Computed values

compound & symmetry & case & method & remark & result \\
\hline
CrB4 & Immm & - & DFT-LDA & - & DOS near EF (about ±0.2 eV) 0.098 states/eV per atom \\
ordered In0.6Al0.4P0.2Sb0.8 & R3m, rhombohedral & biaxial ε∥ = +3%, (0001) plane & GGA-PBEsol & without LO-TO splitting & highest Γ-point phonon frequency 405 1/cm \\